First-principles data

- Y5ThN4 (C2/m): r2SCAN bulk modulus 114 GPa
- HfCo3Si2 (C2/m): r2SCAN formation energy from the elements -0.57 eV/atom
- FeNi9Ga2 (P4/mmm), (113) face: RPBE energy of hydrogen adsorption with the revised Perdew–Burke–Ernzerhof (RPBE) functional -0.61 eV, energy of oxygen adsorption with the revised Perdew–Burke–Ernzerhof (RPBE) functional 0.04 eV, hydrogen adsorption energy minus oxygen adsorption energy calculated with the RPBE functional -0.65 eV
- NaSr4B3N6 (Im-3m): G0W0@r2SCAN (with r2SCAN's spin-orbit coupling added) calculated offset of the smallest direct gap above the band gap in G0W0 with SOC 0.85 eV
- YAu2 (I4/mmm): r2SCAN crystallographic density D_x 12.81 g/cm3, energy above the convex hull of competing phases -68 meV atom⁻¹, cohesive energy E_c 4.57 eV/atom, density of states at the Fermi energy 0.35 per eV per atom
- titanium tritelluride (P21/m), (100) face: r2SCAN+D4 workfunction 4.54 eV
- Hf15MoO32 (Cm): HSE06 calculated bandgap 3.13 eV
- Ge5Te6 (R-3m): HSE06 net magnetic moment μ 0.00 μB per atom
- Mg3ZnS4 (Pmn21): r2SCAN volume 21.8 Å³ per atom
- tetragonal cerium dicarbide: r2SCAN formation energy from the elements -0.31 eV/atom [lab value: formation enthalpy -97.1 kJ/mol (tetragonal, 298 K)]
- Ba4Au7AlF32 (P1): r2SCAN crystallographic density D_x 5.93 g/cm3, energy above the convex hull of competing phases 22 meV atom⁻¹, cohesive energy E_c 3.77 eV/atom
- Cd2Sn2SbP3 (C2), (001) face, a different cut: r2SCAN+rVV10 γ_surf 0.69 J m⁻²
- TbPS4 (I41/acd): HSE06 crystallographic density D_x 3.81 g/cm3, energy above the convex hull of competing phases -93 meV atom⁻¹
- AgCu15Mo8O32 (C2): r2SCANh calculated E_gap with SO coupling 2.20 eV, crystallographic density D_x 5.03 g/cm3, energy above the convex hull of competing phases 59 meV atom⁻¹
- CaSi2O5 (P-1), face: (2 1 1): r2SCAN+rVV10 area fraction of {211} facets in the Wulff shape 31 %
- Y12Co6Si (Im-3): r2SCAN bulk modulus 57 GPa
- Mg4CdTe5 (P3m1): r2SCAN+rVV10 calculated direct gap E_g^dir 2.13 eV
- Hf2ZrNi4Si4 (Immm): r2SCAN net magnetic moment μ 0.00 μB per atom
- Ga2Al3O8 (C2/m): r2SCAN highest magnetic moment on any atom 0.17 Bohr magnetons, J_s 0.09 T, magnitude of the spin polarisation P at the Fermi energy 100 %, ferromagnetic stabilization energy relative to the lowest competing magnetic order 6 meV per magnetic atom
- Sr5Nb4O15 (P-3c1): r2SCAN crystallographic density D_x 5.45 g/cm3, energy above the convex hull of competing phases -20 meV atom⁻¹, cohesive energy E_c 6.44 eV/atom [lab value: Sr5Nb4O15 (phase not stated): density 5.49 g/cm³ (from XRD lattice parameters)]
- Ca3GaN3 (P63/m): r2SCAN+rVV10 net magnetic moment μ 0.00 μB per atom
- NaLaTi2O6 (R3): HSE06 net magnetic moment μ 0.00 μB per atom
- Cu2CdGeTe4 (I-4): r2SCAN+rVV10 net magnetic moment μ 0.00 μB per atom
- ThFeCo4 (P-6m2): r2SCAN highest magnetic moment on any atom 2.78 Bohr magnetons, J_s 1.12 T, magnitude of the spin polarisation P at the Fermi energy 79 %
- sarcopside ferrous orthophosphate: r2SCAN+U ΔG_OH* 0.64 eV, OER overpotential 0.96 V, Gibbs free energy change for converting adsorbed OH to adsorbed O 1.30 eV
- Janus SnSeS (P3m1): the RPA on parting layers (on PBEsol's orbitals, with r2SCAN+rVV10's spacing and relaxation) ACFDT-RPA exfoliation energy E_exf 16.3 meV Å⁻²
- LiNi5Si3 (P63/mcm): r2SCAN elongation of the Wulff shape 1, flatness of the crystal's equilibrium form 1.17, area-averaged γ of the equilibrium crystal shape (ECS) 1.51 J m⁻², formation energy of a 5-nanometer particle -0.312 eV/atom, sphericity (Wulff construction) 0.95
- Ti4BN2 (Cmcm), isolated Ni impurity: r2SCAN E_sol(Ni) -0.15 eV, ΔH_sol(Ni) at saturation 0.44 eV, ΔV per Ni atom 6.0 Å^3
- CrB-type tantalum monoboride, (111) face: r2SCAN+rVV10 γ_surf 3.66 J m⁻²
- AgCd2AlTe4 (I-42m), cadmium antisite on the aluminum site (Cd_Al): the study of a defect (r2SCAN+rVV10, against HSE06's band edges) ΔH_f of the defect at E_F = E_VBM + E_g/2 in its most favorable growth limit 0.20 eV
- yttrium(III) oxide (R-3c): r2SCAN crystallographic density D_x 5.15 g/cm3, energy above the convex hull of competing phases 50 meV atom⁻¹, cohesive energy E_c 7.17 eV/atom [lab value: Y2O3 (Ia-3): cohesive energy 7.257 eV per atom (heats of formation); Y2O3 (bixbyite, Ia-3): density 5.06 g/cm³ (single crystal)]
- Ba7Sr8BiO2(O2)15 (P1): r2SCAN calculated bandgap 1.22 eV